Simulation summary

monoclinic MoAs<sub>2</sub>(010) (C2/m, #12) (6.6 Å thick film) was studied in GAM, where its density of states within about 0.2 eV of the Fermi energy equals 0.712 states/eV per atom.
Within r2SCAN+D3(BJ), theta-Ga<sub>2</sub>Cu(001) (5.8 Å thick film) is found to have a density of states within about 0.2 eV of the Fermi energy of 0.473 states/eV per atom.
Within HSE06, tetragonal InRu<sub>4</sub>Hf<sub>5</sub>(110) (P4/mmm, #123) (9.0 Å thick film) is found to have a density of states within about 0.2 eV of the Fermi energy of 0.466 states/eV per atom.
Within PBEsol, orthorhombic Pd<sub>2</sub>B(001) (Pnnm, #58) (6.2 Å thick film) (remark: doubtful) is found to have a density of states within about 0.2 eV of the Fermi energy of 0.403 states/eV per atom.